First-principles data

r2SCAN+rVV10 predicts that the reaction AsH2C(CH3)3(g) → AsHC(CH3)3* + H* (dissociative adsorption) at the two atoms of one dimer (bare Si and bare Si) on otherwise chlorine-covered, 2×1-reconstructed (001) surface of silicon (2.36 nm² cell) has a TS bond length of the new As-Si bond of 2.44 angstrom, a TS bond length of the new H-Si bond of 2.11 angstrom, a saddle-point distance R(As···H) of the bond broken in the reaction of 1.64 angstrom and a lower bound for the imaginary frequency ν‡ at the saddle point of 698 cm⁻¹.